HSE06+D3(BJ) run on C8H18N2Te4 [C2/m, No. 12] finished: calculated bandgap = 1.31 eV
DFT-r2SCAN run on Y2Ba2O5 [C2/m, No. 12], using the Ba2Sc2O5 cell parameters finished: calculated bandgap = 4.10 eV
DFT-PBEsol run on PbGe3Te4 [R-3m] finished: formation enthalpy = -0.15 eV atom⁻¹
rev-vdW-DF2 run on AsSe (arsenic monoselenide) [P2_1/c, No. 14], +1% [010] uniaxial strain finished: effective mass of electrons = 0.53 m_e
PET-OMat-S (machine-learned potential) run on Pt7Rh2 [Fmmm, No. 69] finished: lowest zone-centre optic mode frequency (negative when imaginary) = 90.65 1/cm
DFT-PBEsol run on Pt7V5 [C2/m, No. 12] finished: volumetric mass density = 16.01 g cm⁻³, avg. NN distance r_NN = 2.628 Å, lattice parameter a = 8.593 Å, unit-cell edge length b = 3.807 Å, c lattice constant = 10.81 Å, β (conventional cell) = 108.2 °
DFT-PBEsol run on CrMg4STe4 [I-4, No. 82] finished: average volume per atom = 29.8 Å³/atom
SCAN run on AlIn3As2Sb2 [P-4m2, No. 115] (remark: doubtful: it includes the strain energy of another functional's geometry) finished: formation enthalpy = -0.27 eV atom⁻¹
HSE06+D3 run on Ga2Te2S3 [C2/m] finished: calculated direct band gap = 1.224 eV
DD-RSH-CAM run on BaPbMo2O8 [I-4] finished: calculated bandgap = 5.70 eV
DFT-PBEsol run on Sr2FeWO6 (strontium iron tungstate) [Fm-3m, No. 225], ferromagnetic order (remark: doubtful) finished: lattice parameter a = 7.775 Å
HSEsol run on HgCd7S6Se2 [P3m1, No. 156] finished: calculated direct band gap = 1.053 eV